Simulation summary

| Compound | System | Method | Remark | Bond dissociation energy at 0 K [eV] |
|---|---|---|---|---|
| the gas-phase dissociation GeH2(iPr) → GeH2 + iPr | - | PBE0-D3(BJ)//ωB97X-D3(BJ) | not checked against measurements | 1.89 |
| the gas-phase dissociation CoCl2(SMe2) → CoCl2 + Me2S | - | B2GP-PLYP-D3(BJ)//ωB97X-D3(BJ) | not checked against measurements | 1.02 |
| dissociation of gaseous Ru(CO)4(NH3) into Ru(CO)4 and NH3 | - | r²SCAN-D4//ωB97X-D3(BJ) | not checked against measurements | 0.97 |
| gas-phase dissociation PhEt → C8H9 (SMILES C[CH]c1ccccc1) + H | parent molecule: ethylbenzene | PBE0-D3(BJ)//ωB97X-D3(BJ) | not checked against measurements | 3.52 |